First-principles data

formula; case; functional; remark; magnetic moment of the Co solute [Bohr magnetons]
Co guest atoms at the symmetric (11-23)[1-100] tilt boundary of hcp Ru; substitutional at Ru site, 1.21 solute atoms/nm²; LDA; the functionals differ on the solute's moment; 0.00
Co substituting for Ni at the Σ7 (321)[-111] symmetric tilt grain boundary in CsCl-type NiAl; 3.26 solute atoms per nm²; r²SCAN; the functionals differ on the solute's moment; 1.02